Task: estimate the r²SCAN result for IrCoGe₂ (No. 11).
Answer: ρ 11.41 g/cm³, decomposition energy (negative if stable) 30 meV per atom, cohesive energy per atom 5.11 eV atom⁻¹ and density of states at the Fermi level 0.30 per eV per atom

Task: estimate the r²SCAN result for Re2Ni2Ir (Cmcm).
Answer: formation energy per atom -0.1 eV atom⁻¹

Q: What does r²SCAN+rVV10 give for CdAs2O6 (P-31m)?
A: The ρ is 6.03 g/cm³, the decomposition energy (negative if stable) is -79 meV per atom and the cohesive energy per atom is 4.20 eV atom⁻¹.

Task: estimate the PBE result for ScTaCo2Sb2 (R3m).
Answer: formation energy per atom -0.6 eV atom⁻¹

Q: What does r²SCAN+rVV10 give for AlLiCs₂I₆ (No. 225)?
A: The ρ is 4.64 g/cm³, the decomposition energy (negative if stable) is 68 meV per atom and the cohesive energy per atom is 2.84 eV atom⁻¹.

Task: estimate the r²SCAN result for Sn₂Pt₂Ce (No. 11).
Answer: formation energy per atom -0.9 eV atom⁻¹

In the lab, RbH (Fm-3m) shows a density of 2.59 g/cm³ (rock salt, X-ray density) and a cohesive energy of 1.82 eV per atom.
Q: What does PBE give for rocksalt RbH (No. 225)?
A: The ρ is 2.59 g/cm³, the decomposition energy (negative if stable) is -160 meV per atom and the cohesive energy per atom is 1.68 eV atom⁻¹.

Task: estimate the PBE result for RuAs (Pnma).
Answer: ρ 9.45 g/cm³, decomposition energy (negative if stable) 49 meV per atom, cohesive energy per atom 5.10 eV atom⁻¹ and density of states at the Fermi level 0.71 per eV per atom

Task: estimate the r²SCAN+rVV10 result for PtCu₂Cl₄F₂ (No. 12).
Answer: cell volume per atom 20 A^3/atom

Q: What does r²SCAN give for TaRuK₂O₆ (No. 225)?
A: The ρ is 6.21 g/cm³ and the cohesive energy per atom is 5.46 eV atom⁻¹.

Q: What does PBE give for Hf2GeH4 (I4/mcm)?
A: The magnetization M is 0.0 μ_B/atom.

Task: estimate the a fit to the RPA's screening (on r²SCAN's bands) result for CaZn2N2 (P-3m1).
Answer: inverse screening length μ 1.41 Å⁻¹

Q: What does r²SCAN+U give for CrTaSiO6 (P42nm)?
A: The modulus of rigidity (G) is 141 GPa and the Young's modulus of elasticity is 358 GPa.

Q: What does r²SCAN+rVV10 give for Zn₄Cs₃Sb₅O₁₈ (No. 2)?
A: The magnetization M is 0.0 μ_B/atom.

Q: What does HSE06 give for Cs3CdBr5 (I4/mcm)?
A: The calculated direct band gap is 4.36 eV.

Task: estimate the r²SCAN+rVV10 result for VCl₄ (No. 10).
Answer: cell volume per atom 23 A^3/atom